r²SCAN predicts that SrAg2GeSe4 in I222 has a theoretical band gap of 0.34 eV.
r2SCAN+U gives K4MnF6 in R-3c an atomic volume of 17.0 Å³ per atom.